Task: estimate the DFT-PBEsol result for the (001) surface of orthorhombic Fe5Ni6Ge (Immm, orthorhombic) (d_slab = 5.2 Å).
Answer: avg. NN distance r_NN 2.447 Å, vertical distance between the film's topmost and bottommost nuclei 3.708 Å and minimum nearest-neighbour distance 2.422 Å

Task: estimate the DFT-PBEsol result for a F-on-O substitution (site 3 of 3) in monoclinic La2CrO6 (C2/c, monoclinic) (1 out of 24).
Answer: total magnetic moment per cell 1 μB and highest spin moment of any atom 0.269 μB